Computed values

[r²SCAN] Lu-doped tetragonal (P42/nmc) Hf0.5Zr0.5O2 with Lu on 6.25% of cation sites and compensating vacancies on 1.56% of O sites, fully relaxed, single Hf15Zr15Lu2O63 SQS (remark: not checked against measurements): ⟨ε∞⟩ = 4.86
[DFT-LDA] tetragonal (P42/nmc) Hf0.5Zr0.5O2 with Sc on 6.25% of the cation sites and W on 3.12% of the cation sites, stress-free, one quasi-random Zr15Hf14Sc2WO64 cell (remark: not checked against measurements): ⟨ε∞⟩ = 5.46
[HSE] monoclinic (P21/c) Hf0.5Zr0.5O2 with La on 6.25% of the cation sites, Sc on 6.25% of the cation sites and compensating vacancies on 3.12% of the O sites, stress-free, one quasi-random Hf14Zr14La2Sc2O62 cell (remark: not checked against measurements): ⟨ε∞⟩ = 4.31
[DFT-LDA] P42/nmc tetragonal HfO2:(Nb,N), Nb on 12.5% of cation sites, N on 6.25% of anion sites, fully relaxed, single Hf28Nb4O60N4 SQS (remark: not checked against measurements; the tetragonal cell is distorted, and is tetragonal only on average): ⟨ε∞⟩ = 5.64